Calculated properties

Task: estimate the r²SCAN result for the (11-20) surface of Ta4Al2CN (P-3m1) (6.0 Å film).
Answer: calculated energy gap 0.00 eV